[r²SCAN] amorphous In-Ga-O with In:Ga = 1:2, O atom (bonded to 1 In and 3 Ga; 2.72 Å from the defect) at an O vacancy holding two H (charge +2; as one H on metal and a hydroxyl; the missing O was bonded to 3 Ga; nearest metals Ga at 1.8 Å, Ga at 2.3 Å, Ga at 2.7 Å, Ga at 3.0 Å and Ga at 3.0 Å) (remark: such values missed their lab check; a learned potential made the glass): ¹⁷O quadrupole coupling C_Q (eQV_zz/h) = 3.60 MHz, EFG asymmetry parameter η = 0.46
[LAK on r²SCAN geometries] amorphous oxide with a metal composition of In:Ga:Zn = 1:4:1, O atom (bonded to 2 Ga and 1 Zn; 3.94 Å from the defect) at an O vacancy (charge +2; the missing O was bonded to 2 Ga and 1 Zn; nearest metals Ga at 2.2 Å, Zn at 2.5 Å, Ga at 2.9 Å, Ga at 3.0 Å and Ga at 3.2 Å) (remark: such values missed their lab check; a learned potential made the glass; includes a lasting rearrangement of the glass): ¹⁷O quadrupole coupling C_Q (eQV_zz/h) = 4.01 MHz
[HSE06 on r²SCAN geometries] amorphous oxide with a metal composition of In:Ga:Zn = 1:3:6, O atom (bonded to 2 Ga and 1 Zn; 3.32 Å from the defect) at an O vacancy (charge +2; the missing O was bonded to 2 Ga and 2 Zn; nearest metals Zn at 2.1 Å, Ga at 2.5 Å, Zn at 2.5 Å, Ga at 3.3 Å and Ga at 3.3 Å) (remark: such values missed their lab check; a learned potential made the glass; includes a lasting rearrangement of the glass): ¹⁷O quadrupole coupling C_Q (eQV_zz/h) = 4.82 MHz
[r²SCAN] amorphous In-Zn-O with In:Zn = 1:2, O atom (bonded to 2 In and 2 Zn; 2.90 Å from the defect) at an O vacancy holding one H (charge -1; as H on metal; the missing O was bonded to 1 In and 3 Zn; nearest metals Zn at 1.9 Å, Zn at 2.1 Å, In at 2.3 Å, Zn at 2.4 Å and Zn at 2.8 Å) (remark: such values missed their lab check; a learned potential made the glass; it may ionize in a larger cell; metals trap two of the electrons, and in HSE06 such forms are almost never as stable as charge +1): ¹⁷O quadrupole coupling C_Q (eQV_zz/h) = 2.41 MHz, EFG asymmetry parameter η = 0.47
[LAK on r²SCAN geometries] amorphous Ga-Zn-O with Ga:Zn = 1:1, O atom (bonded to 2 Ga and 1 Zn; 3.38 Å from the defect) at an O vacancy (charge +2; the missing O was bonded to 1 Ga and 3 Zn; nearest metals Ga at 2.1 Å, Zn at 2.2 Å, Zn at 2.3 Å, Zn at 2.4 Å and Zn at 3.7 Å) (remark: such values missed their lab check; a learned potential made the glass): ¹⁷O quadrupole coupling C_Q (eQV_zz/h) = 4.70 MHz
[LAK on r²SCAN geometries] amorphous Ga-Zn-O with Ga:Zn = 5:1, O atom (bonded to 3 Ga; 3.58 Å from the defect) at interstitial H (charge +1; as a hydroxyl; nearest metals Ga at 2.5 Å, Ga at 2.6 Å, Ga at 3.1 Å, Ga at 3.4 Å and Ga at 3.5 Å) (remark: such values missed their lab check; a learned potential made the glass): ¹⁷O quadrupole coupling C_Q (eQV_zz/h) = 3.32 MHz
[HSE06 on r²SCAN geometries] amorphous oxide with a metal composition of In:Ga:Zn = 2:1:2, O atom (neighbours Zn at 1.88 Å (which has 4 O), Zn at 1.93 Å (3 O), In at 2.03 Å (5 O); 2.92 Å from the defect) at an O vacancy holding one H (charge -1; as H on metal; the missing O was bonded to 2 In and 2 Zn; nearest metals In at 2.0 Å, Zn at 2.0 Å, In at 2.1 Å, Zn at 2.3 Å and Ga at 3.4 Å) (remark: such values missed their lab check; a learned potential made the glass; it may ionize in a larger cell; metals trap two of the electrons, and in HSE06 such forms are almost never as stable as charge +1): ¹⁷O quadrupole coupling C_Q (eQV_zz/h) = 3.33 MHz, EFG asymmetry parameter η = 0.77
[LAK on r²SCAN geometries] amorphous oxide with a metal composition of In:Ga:Zn = 3:2:1, O atom (bonded to 1 In, 1 Ga and 1 Zn; 3.05 Å from the defect) at an O vacancy holding two H (charge +2; as one H on metal and a hydroxyl; the missing O was bonded to 2 In, 1 Ga and 1 Zn; nearest metals Zn at 1.8 Å, Ga at 1.9 Å, In at 2.8 Å, In at 2.8 Å and In at 3.2 Å) (remark: such values missed their lab check; a learned potential made the glass): ¹⁷O quadrupole coupling C_Q (eQV_zz/h) = 5.43 MHz